DFT results

GGA-PBEsol run on Ir (space group #225), Ir-site Si impurity at the edge dislocation (b = 1/2⟨110⟩), b = 1/2⟨110⟩, ξ ∥ ⟨112⟩, (111) glide plane, defect repeated periodically every 9.4 Å along the line finished: distance from Si to its nearest atom (at the core) = 2.46 Å, Löwdin charge of Si (at the core) = -0.23 e, distance of its best site from the core's centre = 2.9 Å, excess Voronoi volume of its best site in the clean core = -1.8 %
r²SCAN run on Ge (space group Fd-3m), Si on Ge's site at the 90° Shockley partial, Burgers vector 1/6⟨112⟩, line along ⟨110⟩, glide plane (111), core structure: glide set, with the double-period reconstruction, one defect per 16.1 Å of line finished: distance from Si to its nearest atom (at the core, charge 0) = 2.36 Å, Löwdin charge of Si (at the core, charge 0) = 0.14 e, distance of its best site from the core's centre (charge 0) = 4.5 Å, excess Voronoi volume of its best site in the clean core (charge 0) = -5.8 %
r²SCAN run on SiC (space group #186), one Si atom replacing one C atom at the (4,2)-type single Shockley SF on (0001), 6H polytype, Zhdanov symbol read towards the Si-terminated face, charge state q = 0 finished: distance from Si to its nearest atom (on the site nearest the fault plane) = 2.148 Å, distance from Si to its nearest atom (far from the fault) = 2.148 Å, relaxation volume (far from the fault) = 15.8 Å³
GGA-PBEsol run on Nb (space group #229), silicon replacing niobium at the pure screw (1/2)⟨111⟩ dislocation, b = 1/2⟨111⟩, ξ ∥ ⟨111⟩, defect repeated periodically every 8.5 Å along the line finished: distance from Si to its nearest atom (in the bulk) = 2.8 Å, Löwdin charge of Si (in the bulk) = -0.37 e
r²SCAN run on GaAs (space group F-43m), Si on As's site at the As core of the 90° Shockley partial, Burgers vector 1/6⟨112⟩, line along ⟨110⟩, glide plane (111), core structure: glide set, with the double-period reconstruction, one defect per 16.0 Å of line finished: distance from Si to its nearest atom (in the bulk, charge -1) = 2.37 Å, Löwdin charge of Si (in the bulk, charge -1) = -0.07 e
r²SCAN run on GaN (space group #186), Si replacing N at the I_1 fault, (0001) plane,, charge state -1 finished: distance from Si to its nearest atom (on the site nearest the fault plane) = 2.19 Å, distance from Si to its nearest atom (far from the fault) = 2.189 Å